DFT results

crystal  space group  functional  softest optical mode frequency at q = 0 (negative if unstable) [1/cm]
RaHg2P2  P-3m1, No. 164  PET-MAD-S 1.6 (machine-learned potential)  -36.12